DFT results

compound	symmetry	case	method	remark	result
MnFe₂Ni	I4/mmm	neutral nickel vacancy, supercell size: 36 atoms, reference: pure elements	DFT-r2SCAN	doubtful: it relaxed to a cell whose proportions differ from the given one's by over 8%	E_f 1.75 eV
CaMgZn2Se4	Amm2	-	DFT-HSE06	-	calculated bandgap energy 2.71 eV
LiNi2P2	I4/mmm	Cd substituting for Li, 1 in 5	DFT-HSE06	-	DOS near E_F (about ±0.4 eV) 0.356 states/eV per atom
BaSr₂Bi₂	P-3m1	-	DFT (LDA)	-	formation energy -0.97 eV per atom
CoCuO₃(11-20) surface	R-3	d_slab = 7.2 Å	DFT-PBEsol	-	DOS near E_F (about ±0.2 eV) 0.747 states/eV per atom; near-E_F spin polarization -16.61 %; maximum site-projected spin moment 0.684 Bohr magnetons
alpha-Sn	Fd-3m	Be substituting for Sn, 1 in 32	PET-OMat-S (machine-learned potential)	-	substitution energy 0.78 eV
Ni₂CuS₆	C2/m	-	r²SCAN+rVV10	doubtful: it includes the strain energy of another functional's geometry	formation energy -0.33 eV per atom
LaYBiTe(11-20) surface	R3m	d_slab = 4.5 Å	DFT (LDA)	-	WF 3.43 eV
Hg₂Zn₃S₂Te₃(010) surface	Imm2	d_slab = 8.5 Å	AM05	-	E_vac − E_CBM 3.92 eV
ilmenite NiTiO3	R-3	(11-20) surface, 10.0 Å film	r²SCAN+rVV10	not the ground state; doubtful: it includes the strain energy of another functional's geometry	γ_surf 1.82 J m-2
Pd3In	Pm-3m	As substituting for In, 1 in 8	TM	doubtful: it includes the strain energy of another functional's geometry	substitution energy 0.75 eV
La₂Rh₃PdGa₄	C222	germanium atom occupying a gallium lattice site (site 1 of 3), sublattice concentration 1/12	DFT-HSE06	-	DOS near E_F (about ±0.4 eV) 0.506 states/eV per atom
ErScP₂O₈	I-4m2	-	DFT-PBEsol	-	formation energy -2.99 eV per atom
Mg₃In	P6₃/mmc	neutral magnesium antisite on the indium site, In-rich case, periodic cell with 24 atoms	DFT-PBEsol	-	E_f 0.60 eV
ScHfIrPd(110) surface	F-43m	d_slab = 4.6 Å	vdW-DF-C09	doubtful: it includes the strain energy of another functional's geometry	γ_surf 1.87 J m-2
Ti₅ZnGa₂(100) surface	I4/mmm	d_slab = 9.9 Å	HISS	-	DOS near E_F (about ±0.2 eV) 0.562 states/eV per atom
Ti₂V₂C₃N	R-3m	tin atom occupying a vanadium lattice site, sublattice concentration 1/8	DFT-PBEsol	-	DOS near E_F (about ±0.4 eV) 0.430 states/eV per atom
Ti₂Nb₃N₅(100) surface	C2/m	d_slab = 10.2 Å	DFT-PBEsol	-	γ_surf 1.79 J m-2
MgCe₂Cu₂(100) surface	P4/mbm	d_slab = 3.9 Å	DFT-PBEsol	doubtful	DOS near E_F (about ±0.2 eV) 3.731 states/eV per atom
Zr₅Si₃N	P-31m	-	GAM	-	DOS near E_F (about ±0.4 eV) 0.435 states/eV per atom
GaO	P41212	-	DFT-r2SCAN	-	unit-cell parameter a 5.350 Å; cell length c 8.961 Å; density 4.439 g/cm3; mean nearest-neighbor separation 1.856 Å; min. internuclear distance 1.856 Å
ZrAu₃	Pmmn	neutral gold vacancy (site 1 of 2), 32-site supercell	optB88-vdW	-	DOS near E_F (about ±0.4 eV) 0.476 states/eV per atom
Sr₆Rh₂Ag(10-10) surface	P-31m	d_slab = 12.7 Å	r²SCAN+SOC	-	WF 2.35 eV
ZrS₃	-	2D form	DFT-r2SCAN	-	unit-cell parameter a 3.649 Å; unit-cell parameter b 5.187 Å; thickness between the outermost atoms 5.904 Å